DFT results

| Crystal | Space group | Functional | Calculated max. energy gap near EF [eV] | Calculated occupied-unoccupied gap [eV] |
|---|---|---|---|---|
| TiSiO4 | Pmn21 | SCAN | 2.080 | 2.080 |